Computed values

Within r2SCAN meta-GGA, an In atom (with a share of the trapped electrons; neighbours O at 2.08, 2.14, 2.26, 2.31 and 2.51 Å; nearest metal Zn at 2.89 Å; 1.88 Å from the defect) at an O vacancy (charge 0; the missing O was bonded to 2 In and 2 Zn; nearest metals Zn at 1.5 Å, Zn at 1.9 Å, In at 1.9 Å, In at 2.4 Å and Ga at 3.5 Å) in amorphous InGaZnO4 cooled from the melt at 270 K/ps (remark: a learned potential made the glass) is found to have a sphere-projected s population difference for the same atom (defective minus defect-free) of 0.06. Within r2SCAN meta-GGA, a stack of amorphous SiO2 between Ru(0001) electrodes with 1.1 more O per nm² (interface 2) (remark: one small model of the interface) is found to have a Ru-O bonds per unit interface area, from electrode Ru to oxide O of 8.4 per nm², an avg. Ru-O bond length, electrode-to-dielectric bonds of 2.24 Å, a Ru-Si bonds per unit interface area, from electrode Ru to oxide Si of 1.1 per nm² and an avg. Ru-Si bond length, electrode-to-dielectric bonds of 2.34 Å. MoO2Cl2(ads) → MoOCl2(ads) + O(ads) on MoSi2(112) (tetragonal, Si termination, Cl precoverage 8.1 nm⁻²) (1.24 nm² cell) was studied in rev-vdW-DF2 (remark: the layer has a lower arrangement that the search missed; the surface itself rearranges; the layer rearranges into a higher form than its reference, and a lower one may exist; may include a further rebuilding of the surface), where its r(Mo···O) of the scissile bond in the transition structure equals 2.40 Å, its transition-state imaginary-mode wavenumber with immobile slab atoms, sign dropped equals 72 cm^-1, its transition-state net Bader charge of the adsorbate equals -2.97 e and its change in forward activation energy on including zero-point energy equals -0.02 eV. Co diffusion via vacancies in AlTa2C (P63/mmc) (on Al's site, paired with a vacancy of Al) was studied in optB86b-vdW on r²SCAN geometries (remark: not checked against measurements), where its solute–vacancy binding enthalpy at 0 K (positive when the pair is bound) equals -0.09 eV. the reaction COH* → CO* + H* on Ni/Si-terminated NiSi(111) was studied in harmonic transition-state theory on RPBE//rev-vdW-DF2, where its log10 k_fwd (s⁻¹) at 200 °C equals 6.5, its log10 k_fwd (s⁻¹) at 300 °C equals 7.5, its log10 k_fwd (s⁻¹) at 400 °C equals 8.2 and its log10 of the reverse rate constant in s⁻¹ at 300 °C, per site at unit coverages equals -3.2. The etch step (*Si)2GeF2 + H(g) → (*Si)GeHF2 + *Si• (H• breaking the Ge-Si back bond, from the Ge side; once the site has reacted with 1 F2) on Si0.5Ge0.5(100)-(2×1), with one F on each dimer atom (at a site where one Ge atom starts bonded to F at 1.72, F at 1.77, Si at 2.39, Si at 2.40 Å, 1.22 nm² cell) was studied in rev-vdW-DF2//r²SCAN+rVV10 (remark: not checked against measurements; one random arrangement of the alloy), where its energy change from the separated reactants to the product equals -1.29 eV. Within optB88-vdW//rev-vdW-DF2, the elementary step MoO(OH)Cl2* → MoOCl2* + OH* on the Mo/N termination of β-Mo2N(001) (remark: the same calculation in rev-vdW-DF2 missed its lab check) is found to have a transition-state energy relative to the adsorbed reactant of 1.15 eV. Within LAK on r²SCAN geometries, an In atom (bonded to 5 O; 2.68 Å from the defect) at an O vacancy (charge +2; the missing O was bonded to 3 In and 1 Zn; nearest metals Zn at 1.9 Å, In at 2.3 Å, In at 2.6 Å, In at 2.7 Å and In at 3.2 Å) in amorphous In-Zn oxide (In:Zn = 2:1) (remark: such values missed their lab check, which had only other elements; a learned potential made the glass) is found to have a C_Q(¹¹⁵In) of 265 MHz. Within dielectric-dependent range-separated hybrid r²SCAN, V_S in free-standing monolayer 1T-SnS2 (remark: a charge is only barely stable; such values missed their lab check) is found to have a (−1/−2) charge transition level above the VBM of 3.58 eV, a (−1/−2) charge transition level below the CBM of 0.01 eV and a defect level ε(-1/-2) with respect to the vacuum level of -4.45 eV. Cl impurity at the (10-13) symmetric tilt boundary with [1-210] tilt axis in hexagonal close-packed Ru (one solute atom per 0.67 nm²) was studied in r2SCAN meta-GGA (remark: not checked against measurements; the host has moments that may be an artifact), where its E_seg^FS (substitutional site in bulk Ru → as-cleaved surface site, negative = bound) equals -5.75 eV. gas-phase negative ion formation via e⁻ + TaHF3 → TaF3 + H⁻ was studied in PBE0-D3(BJ)//ωB97X-D3(BJ) (remark: not checked against measurements), where its thermochemical onset at 0 K equals 2.05 eV. adsorbed Cl2 on a bare monoclinic ZrO2 (-111) surface (coverage 0.75 per nm², intact) was studied in RPBE-D3//r²SCAN+rVV10 (remark: not checked against measurements; at best metastable, as a reacted form is lower in r2SCAN+rVV10), where its adsorption energy (negative if bound) equals -0.54 eV. Within r²SCAN+rVV10, the reaction In* + 3 F* + 2 Al(CH3)3(g) → In vacancy + InF(CH3)2(g) + 2 AlF(CH3)2(g) at a top In atom (originally bonded to 3 O and 3 F) on fluorinated bixbyite In2O3(111), with 3.4 F per nm² (1.78 nm² cell) (remark: this method missed its lab check on which materials etch) is found to have an overall reaction energy per atom removed of 3.67 eV. Within HSE06+D3(BJ)//r²SCAN+rVV10, a single Mo adatom on monolayer MoS2 under 1.5% of biaxial tension (remark: the same calculation in r2SCAN+rVV10 missed its lab check on metal adatoms; the adatom is metastable, as it's lower once it enters or rearranges the surface) is found to have an adatom adsorption energy, E_ads = E(slab+atom) − E(slab) − E(atom) of -1.656 eV. Within r²SCAN+rVV10, an isolated slab with 5 metal-atom layers built from bulk P21/c HfO2 in the (001) orientation (bare) (remark: not checked against measurements) is found to have a surface energy (mean of both faces) of 2.02 J m-2, a relative energy ΔE referenced to monoclinic P21/c bulk of 666.3 meV per cation and an unsigned vacuum potential jump ΔV_vac between opposite faces of 0.01 eV. The reaction [C4H9O3P]H* + Hf(NMe2)4 → [C4H9O3P]Hf(NMe2)3* + HNMe2 (Hf(NMe2)4 = tetrakis(dimethylamido)hafnium) at a full inhibitor layer of butylphosphonic acid (bound by BuPO3H2 + OH* → PC4H10O3* + H2O; 4.7 per nm²) on non-crystalline Ta2O5 with 4.7 surface OH groups per square nanometer (1.27 nm² cell) was studied in r²SCAN+rVV10 (remark: an unconfirmed saddle; one patch of a glass that a learned potential made; the slab has a lower form), where its reacting H–N bond distance at the saddle point equals 1.36 Å, its reacting Hf–O bond distance at the saddle point equals 4.33 Å, its reacting O–H bond distance at the saddle point equals 1.17 Å and its reacting Hf–N bond distance at the saddle point equals 2.18 Å. Within ωB97M-V/SMD//B3LYP-D4 with 12 explicit outer waters, the ionization equilibrium [Se(OH)3]⁺ ⇌ H⁺ + [SeO(OH)2] in aqueous media (remark: this method missed its lab check; the method's mean absolute error on like measurements is 1.6 log units) is found to have a negative base-10 logarithm of the acid dissociation constant at 25 °C of -2.2 and a standard Gibbs energy of reaction (ΔrG°) at 25 °C of -12.3 kJ mol⁻¹. Within RPBE, an isolated Ru adatom on Co(0001) under 3% biaxial compressive strain is found to have a nearest Co neighbor distance at the minimum-energy binding site of 2.36 Å, a height above the topmost atom of the clean surface at the most stable adsorption site of 1.87 Å, a q_Bader at the most stable adsorption site of -0.06 e, a magnitude of the Hirshfeld atomic spin population N↑ − N↓ of the adatom at the minimum-energy site of 2.10 μ_B and a relative energy of the hcp site with respect to the fcc site of -0.064 eV. A Cl atom (bonded to Al, and to Rh of the surface; one of 2 alike) of intact adsorbed AlCl3 on adsorbate-free Rh (111) facet (coverage 1.01 per nm²) was studied in RPBE ΔSCF on r²SCAN+rVV10 geometries (remark: its lab check passed, but had no case like this; at best metastable, as a reacted form is lower), where its Cl 2p3/2 core-level binding energy relative to EF (calibrated against one experimental peak) equals 198.54 eV. Within scalar-relativistic LDA, an isolated neutral Se–Sn atom pair (lowest electronic state found, relative to the separate atoms) (remark: not checked against measurements) is found to have an interatomic potential at 0.7 Å of 827.3 eV, an interatomic potential at 0.8 Å of 504.1 eV, an interatomic potential at 0.9 Å of 306.1 eV, an interatomic potential at 1 Å of 188.4 eV, an interatomic potential at 1.1 Å of 118.4 eV and an interatomic potential at 1.2 Å of 75.44 eV. the aqueous conversion of [Cu(C2H3N3)(H2O)5]²⁺ (octahedral, doublet, ligand bound by 1 ring N, protonated at ring N) to [Cu(C2H3N3)(H2O)3]²⁺ (square planar, doublet, ligand bound by 1 ring N, protonated at ring N) (balanced by liquid water; ligand, in any protonation state: 1,2,3-triazole) was studied in r²SCAN-D4/SMD//B3LYP-D4 with no outer waters (remark: not checked against measurements), where its standard Gibbs energy difference (products − reactants) at 25 °C equals 29.6 kJ mol⁻¹. Within LAK ΔSCF on r²SCAN geometries, an O atom (neighbours Ga at 1.90 Å (which has 4 O), Zn at 1.98 Å (4 O), In at 2.13 Å (5 O); 1.72 Å from the defect) at an O vacancy (charge +2; the missing O was bonded to 3 In and 1 Ga; nearest metals Ga at 2.2 Å, In at 2.3 Å, In at 2.4 Å, In at 2.5 Å and Zn at 3.2 Å) in a-InGaZnO (In:Ga:Zn = 3:1:2) (remark: not checked against measurements; a learned potential made the glass; without the cell's charged background, about 0.2 eV higher per unit of positive charge) is found to have an O 1s binding energy relative to the average for oxygen in the defect-free film of 1.04 eV. N on O's site in amorphous In-Ga-Zn oxide (In:Ga:Zn = 3:1:1) (at an O site originally bonded to Zn at 1.91 Å, In at 2.02 Å, In at 2.03 Å) was studied in r2SCAN meta-GGA (remark: a learned potential made the glass; not checked against measurements, and a related check on crystals missed; the RPA puts such levels lower in energy; one site in one model), where its (+1/−1) charge transition level below the CBM equals 0.28 eV. Within r²SCAN+rVV10, single Ru atom on free-standing ML 1T-TiS2 with a top-bottom S vacancy pair at the shortest possible separation (at the transition state for passing through) (remark: the spin state depends on the k-mesh) is found to have a local magnetic moment on the Ru atom from Hirshfeld partitioning of 0.05 μ_B and a total magnetic moment of 1.08 μ_B.